Simulation summary

compound; space group; system; method; bulk modulus B_0 [GPa]
LiIrSn2O6; R3; on the lattice of LiIrPb2O6; DFT-PBEsol; 65